Simulation summary

Mg2CdZnO4 (P-4m2) by rMS-RPBEl -> mean electron effective mass 0.26 electron masses
tetragonal LaRh2Si2N (I4/mmm), (100)-plane biaxial strain: +1.5% by HSE06 (remark: without LO-TO splitting) -> highest zone-center phonon frequency 931 cm⁻¹
monoclinic ScClBr2 (C2/m) by HSE06+D3 -> mean distance from Br to its 2 nearest neighbours 2.647 Å
tetragonal In2CO (I-42d) by LDA -> density of states within about 0.2 eV of the Fermi level 0.073 states/eV per atom
trigonal BaRhSiO6 (P312) by LAK -> net magnetic moment 0.3 μB per atom
L12 TiAl3 (Pm-3m), +0.5% uniaxial strain along [110] by PET-OMAD-S (machine-learned potential) (remark: without LO-TO splitting) -> highest zone-center phonon frequency 337 cm⁻¹
rhombohedral RbK4AuSb2 (R-3m) by PBEsol+D4+SOC -> lowest optical phonon at the zone centre (negative if imaginary) 38.01 cm⁻¹
rhombohedral ordered ZnS0.5Te0.5 (R3m) by PBEsol (remark: without LO-TO splitting) -> highest zone-center phonon frequency 323 cm⁻¹